Q: What does DFT (LDA) give for a neutral P-on-Bi antisite defect in La2Sc2Bi2P [I4/mmm] (35 atoms per supercell)?
A: The N(E) within ~0.4 eV of E_F is 0.851 states/eV per atom.

Q: What does DFT-r2SCAN give for a Hg atom occupying a Zn lattice site in Mg2LaZn3 [P6/mmm] (1 in every 18 substituted)?
A: The N(E) within ~0.4 eV of E_F is 0.410 states/eV per atom.